First-principles data

## Au2BrCl in Cmm2
r2SCAN+rVV10 results
net magnetic moment: 0.00 μB per atom

## In2BaSe4 in Pnma
r2SCAN+rVV10 results
formation energy: -1.21 eV per atom